Crystal; Space group; System; Functional; Remark; Result
cubic NiHgF₃; #221; -; PBE; -; net magnetic moment μ 0.4 μ_B/atom
trigonal ordered Si₀.₅Ge₀.₅; #156; biaxially strained by +3% in the (0001) plane, cell otherwise fixed; PBEsol; -; "average distance from each atom to its closest neighbor 2.422 Å; min. Si–1NN distance 2.366 Å; longest Si bond length in the first coordination shell 2.459 Å"
tetragonal Nb₃Fe₃Ga₂C₂; #115; keeping the Cr₃Fe₃Ga₂C₂ lattice; RPBE; -; calculated band gap 0.0 eV
tetragonal ordered InP₀.₂₅As₀.₂₅Sb₀.₅; #82; -1.5% (001) biaxial strain; LDA; -; "strain energy 3.025 meV atom⁻¹; ⟨σ∥⟩ (tension positive) -1.102 GPa"
BiI3; -; sheet; PET-MAD-S 1.6 (machine-learned potential); without LO-TO splitting; highest optical phonon frequency at Γ 145 cm^-1
trigonal ordered Mg₀.₅Zn₀.₅O; #156; -3% (101̄0) biaxial strain; PBEsol; -; total (electronic + ionic) dielectric constant 16
tetragonal HfGeSi₂O₈; #119; -0.8% (001) biaxial strain; MACE-MPA-0+D3(BJ) (machine-learned potential); -; "strain energy 1.693 meV atom⁻¹; ⟨σ∥⟩ (tension positive) -3.426 GPa"
tetragonal ordered AlAs₀.₅Sb₀.₅; #115; uniaxial [110] strain of +2%, laterally clamped; PBE+D3(BJ); -; "strain energy 2.904 meV atom⁻¹; σ_uniaxial (tensile > 0) 1.833 GPa"
tetragonal ordered Ba₂Hf₁.₅Zr₀.₅O₅S; #99; biaxially strained by +2% in the (001) plane, cell otherwise fixed; PBE; -; electron effective mass 0.61 m0
hexagonal TaNb₅C₆; #174; -2% (0001) biaxial strain; SevenNet-0 (machine-learned potential); -; mean atomic volume 12 Å^3/atom
alpha-quartz silica; #154; +2% (0001) biaxial strain; WC; -; "strain energy 2.181 meV atom⁻¹; ⟨σ∥⟩ (tension positive) 1.377 GPa"
cubic Sr₂TiMnO₆; #225; -; MACE-MPA-0+D3(BJ) (machine-learned potential); -; mean atomic volume 12 Å^3/atom